4H-silicon carbide, Zr(C), 4H crystal, defect of charge +1 and spin 2S = 1, Zr sitting off the k-type C lattice site / GGA-PBEsol (remark: from a small supercell, whose images affect the defect strongly) / on-site force constant of Zr along the softest direction 16.3 eV/Å² / on-site force constant of Zr along the intermediate principal axis 19.7 eV/Å² / Zr self-force constant along the stiffest principal axis 37.0 eV/Å²